Task: estimate the r²SCAN result for La3Ni2Ga4 [C2/m].
Answer: interband ε2 (0.5 eV) 67, interband ε2 (0.75 eV) 49, interband ε2 (1 eV) 42, interband ε2 (1.25 eV) 31, interband ε2 (1.5 eV) 23 and interband ε2 (2 eV) 19